DFT results

## Fe₄Ir₂GaGe (space group P4̄m2)
r²SCAN results
mean atomic volume: 13 Å³/atom

## Co₃Al₂ (space group R3̄m), ε_[0001] = -1.6%, uniaxial
GGA-PBEsol results
mean atomic volume: 12 Å³/atom